1. AlN, B incorporated on the Al sublattice (BAl), isotropic average, with 1e20 neutral defects per cm³: PBEsol (partly with r2SCAN force constants) + T-matrix and Boltzmann transport (remark: the same calculation in r2SCAN missed its lab check) lattice thermal conductivity κL at 300 K for a boundary mean free path of 20 nm 30.5 W m⁻¹ K⁻¹, lattice thermal conductivity κL at 300 K for a boundary mean free path of 100 nm 73.3 W m⁻¹ K⁻¹, lattice thermal conductivity κL at 300 K for a boundary mean free path of 1000 nm 150 W m⁻¹ K⁻¹
2. zinc-blende SiC, Zn incorporated on the C sublattice (ZnC), relaxed off-site Zn, interstitial–vacancy-like configuration, defect charge +4, excluding scattering by free electrons and holes: PBEsol (partly with r2SCAN force constants) + T-matrix and Boltzmann transport (remark: the same calculation in r2SCAN missed its lab check on dopants that give free carriers; the defect's scattering is probably a little low; may not be converged in the phonon mesh; from a small supercell, whose images affect the defect strongly) κph (T = 300 K, n_def = 1 × 10¹⁷ cm⁻³) 479 W m⁻¹ K⁻¹, kL (300 K, defect conc. 1e18 cm⁻³) 449 W m⁻¹ K⁻¹, lattice thermal conductivity κl (300 K, 1e19 defects/cm³) 330 W m⁻¹ K⁻¹, κL at 300 K with 1 × 10²⁰ defects/cm³ 153 W m⁻¹ K⁻¹
3. ZnInGaO₄ (R3m, rhombohedral), P incorporated on the O sublattice (PO), 1 × 10²⁰ cm⁻³ defects in charge state +1, phosphorus relaxed away from the oxygen site surrounded by 3 Ga and 1 Zn, ordered structural model, phonon scattering by carriers ignored, mean over crystal directions: HSE06 (partly with r2SCAN force constants) + T-matrix and Boltzmann transport (remark: the same calculation in r2SCAN missed its lab check on dopants that give free carriers; the real, disordered material conducts heat much less well) lattice thermal conductivity at 300 K with defect scattering from the mass difference only 25.3 W m⁻¹ K⁻¹
4. Ge, substitutional B impurity (BGe), 1×10²⁰ cm⁻³ of defects in the -1 charge state, neglecting phonon-carrier scattering: HSE06 (partly with r2SCAN force constants) + T-matrix and Boltzmann transport (remark: the same calculation in r2SCAN missed its lab check on dopants that give free carriers; from a small supercell, whose images affect the defect strongly) lattice thermal conductivity κL at 300 K for a boundary mean free path of 20 nm 7.30 W m⁻¹ K⁻¹, lattice thermal conductivity κL at 300 K for a boundary mean free path of 100 nm 15.2 W m⁻¹ K⁻¹, lattice thermal conductivity κL at 300 K for a boundary mean free path of 1000 nm 28.5 W m⁻¹ K⁻¹
5. zinc-blende Ge₀.₅Si₀.₅ (F4̄3m, cubic), P incorporated on the Ge sublattice (PGe), ordered host, 1×10²⁰ defects per cm³ in charge state +1, excluding free-carrier scattering: PBEsol (partly with r2SCAN force constants) + T-matrix and Boltzmann transport (remark: the same calculation in r2SCAN missed its lab check on dopants that give free carriers; the real, disordered material conducts heat much less well) lattice thermal conductivity κL at 300 K for a boundary mean free path of 20 nm 8.12 W m⁻¹ K⁻¹, lattice thermal conductivity κL at 300 K for a boundary mean free path of 100 nm 18.7 W m⁻¹ K⁻¹, lattice thermal conductivity κL at 300 K for a boundary mean free path of 1000 nm 41.6 W m⁻¹ K⁻¹
6. zinc-blende BP (F4̄3m, cubic), Ti incorporated on the B sublattice (TiB), defect charge +1, Ti in a relaxed off-site position, scattering by free carriers excluded: PBEsol (partly with r2SCAN force constants) + T-matrix and Boltzmann transport (remark: the same calculation in r2SCAN missed its lab check on dopants that give free carriers; from a small supercell, whose images affect the defect strongly) κph (T = 300 K, n_def = 1 × 10¹⁷ cm⁻³) 491 W m⁻¹ K⁻¹, kL (300 K, defect conc. 1e18 cm⁻³) 456 W m⁻¹ K⁻¹, lattice thermal conductivity κl (300 K, 1e19 defects/cm³) 324 W m⁻¹ K⁻¹, κL at 300 K with 1 × 10²⁰ defects/cm³ 149 W m⁻¹ K⁻¹, lattice thermal conductivity κL (300 K, 1e21 defects/cm³) 52.0 W m⁻¹ K⁻¹
7. c-BAs, N incorporated on the As sublattice (NAs), electrically neutral: r2SCAN + T-matrix and Boltzmann transport (remark: this method missed its lab check) κph (T = 300 K, n_def = 1 × 10¹⁷ cm⁻³) 1430 W m⁻¹ K⁻¹, kL (300 K, defect conc. 1e18 cm⁻³) 1270 W m⁻¹ K⁻¹, lattice thermal conductivity κl (300 K, 1e19 defects/cm³) 681 W m⁻¹ K⁻¹, κL at 300 K with 1 × 10²⁰ defects/cm³ 218 W m⁻¹ K⁻¹, lattice thermal conductivity κL (300 K, 1e21 defects/cm³) 79.6 W m⁻¹ K⁻¹
8. monoclinic HfO2 (P21/c), N on O's site, threefold O site, charge -1, no free-carrier scattering, averaged over directions: r2SCAN + T-matrix and Boltzmann transport (remark: this method missed its lab check on dopants that give free carriers; the defect's scattering is probably a little low; the host's anharmonic force constants fit less well than usual) κph (T = 300 K, n_def = 1 × 10¹⁷ cm⁻³) 13.0 W m⁻¹ K⁻¹, kL (300 K, defect conc. 1e18 cm⁻³) 13.0 W m⁻¹ K⁻¹, lattice thermal conductivity κl (300 K, 1e19 defects/cm³) 13.0 W m⁻¹ K⁻¹, κL at 300 K with 1 × 10²⁰ defects/cm³ 12.7 W m⁻¹ K⁻¹, lattice thermal conductivity κL (300 K, 1e21 defects/cm³) 10.7 W m⁻¹ K⁻¹
9. zinc-blende BN, Y incorporated on the B sublattice (YB), defect conc. 1E20/cm³, charge 0: PBEsol (partly with r2SCAN force constants) + T-matrix and Boltzmann transport (remark: the same calculation in r2SCAN missed its lab check; from a small supercell, whose images affect the defect strongly) lattice thermal conductivity at 300 K with defect scattering from the mass difference only 350 W m⁻¹ K⁻¹, κL (300 K, defect IFC perturbation only) 306 W m⁻¹ K⁻¹
10. GaP, O incorporated on the P sublattice (OP), 1×10²⁰ cm⁻³ of defects in the +1 charge state, neglecting phonon-carrier scattering: PBEsol (partly with r2SCAN force constants) + T-matrix and Boltzmann transport (remark: the same calculation in r2SCAN missed its lab check on dopants that give free carriers; the defect's scattering is probably a little low; rough, as an atom is too loosely held to be harmonic) κL (300 K, defect IFC perturbation only) 29.9 W m⁻¹ K⁻¹
11. α-Al2O3 (R-3c), interstitial Ni, charge +2, 2 unpaired electrons, no free-carrier scattering, 1e20 defects/cm³, averaged over directions: PBEsol (partly with r2SCAN force constants) + T-matrix and Boltzmann transport (remark: the same calculation in r2SCAN missed its lab check on dopants that give free carriers; the defect's scattering is probably a little low; leaves out scattering by the defect's spin or reorientation) lattice thermal conductivity κL at 300 K for a boundary mean free path of 20 nm 10.2 W m⁻¹ K⁻¹, lattice thermal conductivity κL at 300 K for a boundary mean free path of 100 nm 16.0 W m⁻¹ K⁻¹, lattice thermal conductivity κL at 300 K for a boundary mean free path of 1000 nm 23.5 W m⁻¹ K⁻¹
12. C (Fd3̄m, cubic), substitutional Nb impurity (NbC), defect charge -1, spin moment 2 μB, concentration 1·10²⁰ cm⁻³, neglecting scattering by free electrons and holes: r2SCAN + T-matrix and Boltzmann transport (remark: this method missed its lab check on dopants that give free carriers; leaves out scattering by the defect's spin or reorientation) lattice thermal conductivity κL at 300 K for a boundary mean free path of 20 nm 60.4 W m⁻¹ K⁻¹, lattice thermal conductivity κL at 300 K for a boundary mean free path of 100 nm 157 W m⁻¹ K⁻¹, lattice thermal conductivity κL at 300 K for a boundary mean free path of 1000 nm 287 W m⁻¹ K⁻¹
13. GaN, As incorporated on the N sublattice (AsN), defect conc. 1E20/cm³, charge 0: HSE06 (partly with r2SCAN force constants) + T-matrix and Boltzmann transport (remark: the same calculation in r2SCAN missed its lab check) in-plane (⊥ c) lattice thermal conductivity at 300 K 127 W m⁻¹ K⁻¹, lattice contribution to the thermal conductivity in the c direction at 300 K 126 W m⁻¹ K⁻¹
14. beta-Si₃N₄ (P6₃/m, hexagonal), Mg incorporated on the Si sublattice (MgSi), neutral defect with 2 unpaired electrons, concentration 1 × 10²⁰ cm⁻³, directionally averaged: r2SCAN + T-matrix and Boltzmann transport (remark: this method missed its lab check; leaves out scattering by the defect's spin or reorientation; this method makes the pure crystal's conductivity far too high; the force constants are rough; sensitive to a small gap between the defect's levels) lattice thermal conductivity at 300 K with defect scattering from the mass difference only 203 W m⁻¹ K⁻¹, κL (300 K, defect IFC perturbation only) 74.9 W m⁻¹ K⁻¹
15. α-Ga₂O₃ (R3̄c, rhombohedral), Si incorporated on the Ga sublattice (SiGa), defects of charge +1 at 1×10²⁰ cm⁻³, no scattering by free electrons or holes, mean over crystal directions: PBEsol (partly with r2SCAN force constants) + T-matrix and Boltzmann transport (remark: the same calculation in r2SCAN missed its lab check on dopants that give free carriers; the defect's scattering is probably a little low) κL (300 K, defect IFC perturbation only) 14.6 W m⁻¹ K⁻¹
16. AlAs, Hf incorporated on the Al sublattice (HfAl), 1×10²⁰ cm⁻³ of defects in the +1 charge state, neglecting phonon-carrier scattering: r2SCAN + T-matrix and Boltzmann transport (remark: this method missed its lab check on dopants that give free carriers; the defect's scattering is probably a little low) κL (300 K, defect IFC perturbation only) 45.0 W m⁻¹ K⁻¹